First-principles data

At the r²SCAN+rVV10 level, a W atom (in F5W; bonded to 5 F, and to N of the surface) of the adsorbed product of the step N-H* + WF6 → N-WF5* + HF on TiN(111) with NH adsorbed at 100% of the lattice positions that the next N atoms would occupy (adsorbed at an areal density of 1.08/nm²) (remark: an idealized termination; the product may have lower forms) shows a smallest bonded W–F distance of 1.88 Å, a longest W–F bond length of 1.92 Å, an adsorbate–surface W–N bond length of 1.87 Å and a Δz above the uppermost heavy atom of the adsorbate-free surface of 2.1 Å. According to r²SCAN+rVV10, CH₄ adsorbed on Br-terminated Si(100)-(2×1) with one Br per dimer atom (molecular adsorbate, areal density 0.85 nm⁻²) has a surface deformation energy of 0.00 eV, a ΔE_def of the adsorbate of 0.00 eV, an interaction energy (E_int) of the distorted fragments, adsorbate and surface of -0.13 eV, an Ec^nl contribution to E_ads of -0.08 eV, a zero-point vibrational energy difference upon adsorption of 0.02 eV and a maximum harmonic frequency of the adsorbate of 3146 1/cm. At the r²SCAN level, C on Si's site near the interface of SiO2 on 4H-SiC(1-100) (0.3 Å into the 4H-SiC from interface 2, at a site bonded to 3 C + 1 O) (remark: one site in one model; a metastable level in HSE06; includes a wider rearrangement of the stack; the same calculation in HSE06 missed its lab check) shows a position of the +2/+1 charge transition level relative to the valence-band maximum of 4H-SiC of 0.56 eV. According to r²SCAN+rVV10, a free-standing (101) film of 5 cation layers cut from tetragonal (P42/nmc) Hf0.5Zr0.5O2 (indexed on a 3.6 × 3.6 × 5.2 Å cell, Hf and Zr in alternate planes, with 6 H2O taken up on each face per 45 Å² cell) (remark: not checked against measurements; the bare film is only metastable; some molecules are loosely bound and turn easily; sensitive to the arrangement of H) has an IP − IP_bare (each from the bulk valence band edge and averaged over both faces) of -1.91 eV. At the HSE level, the (Ca_Hf–Sn_Hf) defect complex in monoclinic hafnium dioxide (charge -1, spin 1/2, about C1 symmetry, nucleus: Hf with 7 O at 2.03 to 2.28 Å, 3.84 Å from the atom with the most spin) (remark: this charge is never the stable one) shows a spin-up minus spin-down electron count in the atom's Voronoi cell of 0.001 electrons and a Np↑ − Np↓ in the atom's PAW sphere of 0.001 electrons. According to ωB97M-V/C-PCM//B3LYP-D4, the aqueous cleavage of the B-O bond of B(OH)2-OSi(OH)3 (a cluster model of borosilicate glass) by acid hydrolysis with H3O⁺ (4 further explicit waters, etchant at 1 mol/L, associative path) (remark: this method missed its lab check; probably too high, as the hydronium must stay beside the bond) has a free energy of the pre-reaction complex with respect to the isolated reactants at 25 °C of 33.0 kJ/mol, a Gibbs free energy of the first transition state (B-O bond formation) relative to the separated reactants at 25 °C of 56.6 kJ/mol, a G_rel of the 1st intermediate (adduct, T = 25 °C, referenced to separated reactants) of 54.6 kJ/mol, a relative free energy at 25 °C of the adduct formed as the second intermediate, with the sum of the isolated reactants set to zero of 65.8 kJ/mol, a Gibbs free energy of TS3 (B-O bond cleavage and H transfer) relative to the separated reactants at 25 °C of 71.4 kJ/mol and a Gibbs energy ΔG of the post-reactive complex relative to the reactants at infinite separation (25 °C) of 36.2 kJ/mol. At the r²SCAN with a full core hole level, an O atom (neighbours Ga at 1.88 Å (which has 4 O), Ga at 1.98 Å (5 O), In at 2.20 Å (5 O), In at 2.61 Å (5 O); 2.25 Å from the defect) at an O vacancy (charge 0; the missing O was bonded to 3 In and 1 Ga; nearest metals In at 1.7 Å, In at 2.0 Å, In at 2.4 Å, Ga at 2.4 Å and Ga at 3.4 Å) in amorphous InGaO_x (In/Ga = 1/1) (remark: such values missed their lab check; a learned potential made the glass) shows an O K-edge XANES onset shift (same atom, with defect minus without) of -0.42 eV and an O K-edge XANES centroid shift (same atom, with defect minus without) of -0.57 eV. At the RPBE//rev-vdW-DF2 level, the reaction Rh(C2H4)2(acac)* → Rh(C2H4)2* + acac* on Rh(211) precovered with 11.2 H per nm² (1.78 nm² cell, acac: acetylacetonate) (remark: the reactant is unbound in this method, so this means little) shows an intrinsic activation energy of the surface step, from the adsorbed reactant of 0.45 eV. At the CCSD(T)//ωB97X-D3(BJ) level, the gas-phase ligand exchange Ta(CH3)3Cl2 + GeH4 → TaH(CH3)2Cl2 + GeH3CH3 (remark: not checked against measurements) shows a 298 K reaction enthalpy of 10.2 kJ/mol. At the r²SCAN level, an O atom (neighbours Ga at 1.82 Å (which has 4 O), Ga at 1.84 Å (4 O), Zn at 2.08 Å (4 O); 2.6 Å from the defect) at an O vacancy with one H 2.5 Å away (charge -1; as H on metal; the missing O was bonded to 1 Ga and 2 Zn; the metals nearest to the vacant site are Ga at 1.6 Å, Zn at 1.7 Å, Zn at 2.2 Å, Ga at 2.9 Å and Ga at 3.3 Å) in amorphous GaZnO_x (Ga/Zn = 1/1) (remark: not checked against measurements; a learned potential made the glass; metals trap two of the electrons; without the cell's charged background, about 0.2 eV higher per unit of positive charge; with the core hole its sign may differ) shows an initial-state O 1s binding energy relative to the average for oxygen in the defect-free film of -0.28 eV and an initial-state chemical shift of the O 1s XPS binding energy from the same atom's defect-free value of -0.47 eV. According to rev-vdW-DF2, TiI4 adsorbed on Al-terminated γ-TiAl(110) precovered with 6.6 I per nm² (1.37 nm² cell) (remark: the surface itself rearranges; may include a further rebuilding of the surface) has a longest Ti-I bond length in the adsorbate of 2.56 Å. According to GGA-PBEsol, O diffusion along the Σ7 (111) twist grain boundary in fcc Cu (remark: the same calculation in r2SCAN missed its lab check) has an O interstitial migration barrier along [32̄1̄] of 0.90 eV and an O interstitial migration barrier along [145̄] of 0.90 eV.